Computed values

At the HSE06 hybrid DFT level, C on O's site in monoclinic HfO2 [P21/c] (charge +1, spin 1/2, on the O site with 3 Hf at a mean 2.08 Å, about C1 symmetry, nucleus: O with 3 Hf at 2.04 to 2.10 Å, 2.76 Å from the atom with the most spin) shows a smallest-magnitude principal value of the ¹⁷O hyperfine tensor of -6.88 MHz, an oxygen-17 hyperfine interaction tensor eigenvalue with the middle absolute value of -6.96 MHz, an oxygen-17 hyperfine interaction tensor eigenvalue farthest from zero of -20.1 MHz and a core contribution to the ¹⁷O Fermi contact term of 3.40 MHz. According to HSE06 hybrid DFT, a Sn-on-In substitution paired with Zn on the Ga site in IGZO [P2/m] (Ga and Zn ordered in rows, charge +1, spin 1/2, on the In site with 6 O at a mean 2.19 Å, about Cs symmetry, nucleus: O with 1 Ga at 1.94 Å and 2 Zn at 2.06 to 2.07 Å, with the most spin) has a smallest-magnitude principal value of the ¹⁷O hyperfine tensor of 67.2 MHz, an oxygen-17 hyperfine interaction tensor eigenvalue with the middle absolute value of 67.5 MHz, an oxygen-17 hyperfine interaction tensor eigenvalue farthest from zero of -295 MHz and a core contribution to the ¹⁷O Fermi contact term of 104 MHz. According to HSE06 hybrid DFT, a F-on-O substitution paired with an In vacancy in bixbyite indium sesquioxide (charge -1, spin 1/2, on the In site with 6 O at a mean 2.19 Å, about C1 symmetry, nucleus: O with 3 In at 2.17 to 2.28 Å, with the most spin) (remark: this charge is never the stable one) has a smallest-magnitude principal value of the ¹⁷O hyperfine tensor of 79.8 MHz, an oxygen-17 hyperfine interaction tensor eigenvalue with the middle absolute value of 80.2 MHz, an oxygen-17 hyperfine interaction tensor eigenvalue farthest from zero of -315 MHz and a core contribution to the ¹⁷O Fermi contact term of 114 MHz. At the HSE06 hybrid DFT level, a N-on-O substitution paired with Cu at an interstitial site in alpha-quartz silicon dioxide [P3_221] (charge -1, spin 1/2, about C1 symmetry, nucleus: O with 2 Si at 1.60 to 1.65 Å, 3.37 Å from the atom with the most spin) (remark: this charge is never the stable one) shows a smallest-magnitude principal value of the ¹⁷O hyperfine tensor of -12.2 MHz, an oxygen-17 hyperfine interaction tensor eigenvalue with the middle absolute value of -12.3 MHz, an oxygen-17 hyperfine interaction tensor eigenvalue farthest from zero of -20.8 MHz and a core contribution to the ¹⁷O Fermi contact term of 1.82 MHz. At the HSE06 hybrid DFT level, F on O's site next to interstitial H in α-Al2O3 [R-3c] (charge +1, spin 1/2, about C1 symmetry, nucleus: O with 4 Al at 1.86 to 1.99 Å and 1 H at 1.99 Å, 1.99 Å from the atom with the most spin) (remark: this charge is never the stable one) shows a smallest-magnitude principal value of the ¹⁷O hyperfine tensor of -39.8 MHz, an oxygen-17 hyperfine interaction tensor eigenvalue with the middle absolute value of -39.8 MHz, an oxygen-17 hyperfine interaction tensor eigenvalue farthest from zero of -78.0 MHz and a core contribution to the ¹⁷O Fermi contact term of 9.63 MHz. According to HSE06 hybrid DFT, N on O's site in α-quartz GeO2 [P3121] (charge +1, spin 1, about C1 symmetry, nucleus: O with 2 Ge at 1.74 to 1.75 Å, 3.16 Å from the atom with the most spin) (remark: a lower, rearranged state exists) has a smallest-magnitude principal value of the ¹⁷O hyperfine tensor of -1.42 MHz, an oxygen-17 hyperfine interaction tensor eigenvalue with the middle absolute value of -1.49 MHz, an oxygen-17 hyperfine interaction tensor eigenvalue farthest from zero of -4.66 MHz and a core contribution to the ¹⁷O Fermi contact term of 0.63 MHz. At the HSE06 hybrid DFT level, H at an interstitial site paired with H at an interstitial site in rock-salt magnesia (charge +1, spin 1/2, about D2h symmetry, nucleus: O with 6 Mg at 2.07 to 2.16 Å, 3.07 Å from the atom with the most spin, mean of 4 alike) (remark: this charge is never the stable one) shows a smallest-magnitude principal value of the ¹⁷O hyperfine tensor of -10.4 MHz, an oxygen-17 hyperfine interaction tensor eigenvalue with the middle absolute value of -10.4 MHz, an oxygen-17 hyperfine interaction tensor eigenvalue farthest from zero of -17.7 MHz and a core contribution to the ¹⁷O Fermi contact term of 1.56 MHz. At the HSE06 hybrid DFT level, a La-on-Hf substitution in HZO [Pc] (polar orthorhombic phase, Hf and Zr in alternate (001) planes, charge +1, spin 1, about C1 symmetry, nucleus: O with 2 Hf at 2.14 to 2.20 Å, 1 Zr at 2.28 Å and 1 O at 2.31 Å, with the most spin) (remark: a lower, rearranged state exists; the defect's images may have set the spin's place) shows a smallest-magnitude principal value of the ¹⁷O hyperfine tensor of 19.6 MHz, an oxygen-17 hyperfine interaction tensor eigenvalue with the middle absolute value of 20.3 MHz, an oxygen-17 hyperfine interaction tensor eigenvalue farthest from zero of -124 MHz and a core contribution to the ¹⁷O Fermi contact term of 41.3 MHz. At the HSE06 hybrid DFT level, N on O's site next to interstitial H in anatase TiO2 [I41/amd] (charge +1, spin 1/2, about Cs symmetry, nucleus: O with 3 Ti at 1.83 to 2.01 Å, 4.28 Å from the atom with the most spin) (remark: this charge is never the stable one) shows a smallest-magnitude principal value of the ¹⁷O hyperfine tensor of 0.22 MHz, an oxygen-17 hyperfine interaction tensor eigenvalue with the middle absolute value of 0.35 MHz, an oxygen-17 hyperfine interaction tensor eigenvalue farthest from zero of -8.75 MHz and a core contribution to the ¹⁷O Fermi contact term of 2.48 MHz. At the HSE06 hybrid DFT level, an Al-on-Si substitution paired with an O vacancy in sinoite (disilicon dinitride oxide) (charge 0, spin 1/2, about C1 symmetry, nucleus: O with 2 Si at 1.62 to 1.63 Å, 3.72 Å from the atom with the most spin, mean of 2 alike) (remark: this charge is never the stable one) shows a smallest-magnitude principal value of the ¹⁷O hyperfine tensor of -3.52 MHz, an oxygen-17 hyperfine interaction tensor eigenvalue with the middle absolute value of -3.61 MHz, an oxygen-17 hyperfine interaction tensor eigenvalue farthest from zero of -4.98 MHz and a core contribution to the ¹⁷O Fermi contact term of 0.26 MHz. At the HSE06 hybrid DFT level, Pt on a lattice site paired with O at an interstitial site in diamond cubic silicon (charge +1, spin 1/2, about Cs symmetry, nucleus: O with 2 Si at 1.61 to 1.62 Å, part of the defect, 2.99 Å from the atom with the most spin) (remark: probably depends on the cell's size) shows a smallest-magnitude principal value of the ¹⁷O hyperfine tensor of -10.6 MHz, an oxygen-17 hyperfine interaction tensor eigenvalue with the middle absolute value of -11.0 MHz, an oxygen-17 hyperfine interaction tensor eigenvalue farthest from zero of -11.4 MHz and a core contribution to the ¹⁷O Fermi contact term of -0.32 MHz. At the HSE06 hybrid DFT level, P on O's site in β-Ga2O3 [C2/m] (charge 0, spin 1/2, on the O site with 3 Ga at a mean 1.91 Å, about Cs symmetry, nucleus: O with 3 Ga at 1.85 to 1.95 Å, 2.83 Å from the atom with the most spin, mean of 2 alike) (remark: this charge is never the stable one) shows a smallest-magnitude principal value of the ¹⁷O hyperfine tensor of -25.8 MHz, an oxygen-17 hyperfine interaction tensor eigenvalue with the middle absolute value of -26.4 MHz, an oxygen-17 hyperfine interaction tensor eigenvalue farthest from zero of -52.1 MHz and a core contribution to the ¹⁷O Fermi contact term of 6.65 MHz.